Formula	Case	Method	Remark	Result
bare (001) surface of C54-TiSi2	Co atom (bonded to 7 C, and to Si and Ti of the surface) of intact adsorbed CoCp(CO)2, coverage 0.64 per nm²	r2SCAN+rVV10	the thin slab distorts; the surface is metastable, as it has a lower form; at best metastable, as a reacted form is lower; a bond of the surface opens	minimum bond distance r_min(Co–C) 1.81 Å; distance from Co to its farthest bonded C neighbor 2.09 Å; Co–Si bond length to the surface 2.54 Å; Co–Ti bond length to the surface 2.69 Å; height z (z = 0 at the top heavy atom of the adsorbate-free surface) 2.1 Å
Ir(111)-(2×2) with 0.25 ML of O in fcc sites	Co atom (bonded to 7 C, and to 2 Ir of the surface) of intact adsorbed CoCp(CO)2, coverage 0.98 per nm²	r2SCAN+rVV10	partly dissociated, with a bond stretched by over 18%; at best metastable, as a reacted form is lower; a bond of the surface opens	minimum bond distance r_min(Co–C) 1.98 Å; distance from Co to its farthest bonded C neighbor 2.22 Å; minimum Co–Ir bond distance to the substrate 2.53 Å; d_max(Co–Ir_surf) 2.78 Å; height z (z = 0 at the top heavy atom of the adsorbate-free surface) 0.9 Å